Computed values

Measurements on Al2SiO5 (P-1) find a band gap of 9.4 eV (kyanite, 300 K, normal-incidence specular reflectance).
Q: What does HSEsol give for kyanite (Al2SiO5) [P-1, No. 2]?
A: The calculated widest DOS gap near the Fermi level EF is 7.625 eV and the calculated electronic gap between occupied and empty levels is 7.625 eV.

Task: estimate the DFT-PBE result for Br substituting for Se (9-fold site) in NaLiCu2Se2 [P4mm] (25% Br).
Answer: calculated widest DOS gap near the Fermi level EF 0.536 eV and calculated electronic gap between occupied and empty levels 0.000 eV